Simulation summary

At the GGA-PBEsol level, a lead atom occupying a silver lattice site in L12-ordered AgAu3 (1-in-8 replacement) shows a DOS near E_F (about ±0.4 eV) of 0.317 states/eV per atom. At the PET-OMat-S (machine-learned potential) level, MnZnF2Cl2 (Cmmm) shows a bulk modulus B of 66 GPa.